First-principles data

- gaseous InMe2(StBu): PBE0-D3(BJ) In-C distance (centre to ligand) 2.151 Å, In-S distance (centre to ligand) 2.398 Å, intrinsic atomic orbital charge on the central In 0.86 e, Bader charge on the central In 1.23 e
- gaseous InMe2(AsH3), name: (arsine)dimethylindium: ωB97X-D3(BJ) In-C distance (center to ligand) 2.183 Å, In-As distance 2.864 Å, As-In-C angle 95 degrees, C-In-C angle 120 degrees